Ga<sub>3</sub>InN<sub>4</sub> [P3m1]; DFT-PBEsol; mass per unit volume: 6.386 g/cm3; mean distance to the closest neighbouring atom: 1.962 Å; cell length a: 3.264 Å; c: 10.71 Å; average In-site bond length (4 nearest neighbors): 2.102 Å
Al<sub>2</sub>PAs [Cm]; DFT-PBE; mass per unit volume: 2.998 g/cm3; mean distance to the closest neighbouring atom: 2.409 Å; cell length a: 13.17 Å; b-axis length: 3.972 Å; c: 6.878 Å; ∠(a, c) of the conventional cell: 100.0 degrees
antimony [Im-3m]; DFT-PBEsol; mass per unit volume: 7.832 g/cm3; mean distance to the closest neighbouring atom: 3.225 Å; cell length a: 3.724 Å; shortest Sb nearest-neighbor distance: 3.225 Å [experiment: Sb (A7, R-3m): density 6.62 g/cm³]
Sn<sub>3</sub>Zn<sub>2</sub>O<sub>5</sub> [R-3m]; DFT-PBEsol; mass per unit volume: 7.171 g/cm3; mean distance to the closest neighbouring atom: 2.303 Å; cell length a: 3.248 Å; c: 43.12 Å; average Sn-site bond length (6 nearest neighbors): 2.500 Å
InGaAs<sub>2</sub> [P3m1]; DFT-PBEsol; mass per unit volume: 5.465 g/cm3; mean distance to the closest neighbouring atom: 2.502 Å; cell length a: 4.140 Å; c: 6.845 Å; average As-site bond length (4 nearest neighbors): 2.547 Å
ZrHfSi<sub>2</sub> [Pmmm]; DFT-PBEsol; mass per unit volume: 7.816 g/cm3; mean distance to the closest neighbouring atom: 2.722 Å; cell length a: 3.827 Å; b-axis length: 3.872 Å; c: 4.672 Å; average Hf-site bond length (12 nearest neighbors): 2.925 Å
TiMoSe4 [P-3m1]; rev-vdW-DF2; mass per unit volume: 6.158 g/cm3; mean distance to the closest neighbouring atom: 2.553 Å; cell length a: 3.416 Å; c: 12.27 Å; average Mo-site bond length (6 nearest neighbors): 2.570 Å
BaSrNb<sub>2</sub>O<sub>6</sub> [Fm-3m], (001) biaxial strain, ε = -2.25%; DFT-PBE; mass per unit volume: 6.360 g/cm3; mean distance to the closest neighbouring atom: 2.178 Å; minimum first-shell distance around Nb: 1.998 Å; first-shell Nb bond distance (max.): 2.071 Å; out-of-plane strain normal to (001): 1.304 %
LuAP [C2/m]; DFT-PBE; mass per unit volume: 7.208 g/cm3; mean distance to the closest neighbouring atom: 1.961 Å; cell length a: 11.23 Å; b-axis length: 3.128 Å; c: 6.785 Å; ∠(a, c) of the conventional cell: 105.0 degrees [experiment: LuAlO3 (perovskite, Pnma): density 8.34 g/cm³ (single crystal)]
Sc<sub>3</sub>InN<sub>4</sub> [C2/m], C2/m ordering, 46% unlike pairs; DFT-PBE; mass per unit volume: 5.320 g/cm3; mean distance to the closest neighbouring atom: 2.256 Å; cell length a: 11.21 Å; b-axis length: 6.447 Å; c: 5.604 Å; ∠(a, c) of the conventional cell: 109.5 degrees
indium germanate [Fd-3m], (110) biaxial strain, ε = -0.5%; DFT-r2SCAN; mass per unit volume: 7.040 g/cm3; mean distance to the closest neighbouring atom: 1.940 Å; minimum first-shell distance around In: 2.102 Å; first-shell In bond distance (max.): 2.107 Å; out-of-plane strain normal to (110): 0.484 %
MoPd2NiGe2 [P-4m2]; DFT-PBE; mass per unit volume: 9.369 g/cm3; mean distance to the closest neighbouring atom: 2.510 Å; cell length a: 3.650 Å; c: 6.820 Å; average Mo-site bond length (8 nearest neighbors): 2.569 Å